DFT results

When Zr2VS4Te2 (space group Cm) is calculated with r2SCAN+D3(BJ), the formation energy is -1.3 eV/atom.